Q: What does r²SCAN give for NaMg2Se2Cl [Cmc21]?
A: The ρ is 2.68 g/cc and the cohesive energy E$_c$ is 3.39 eV/atom.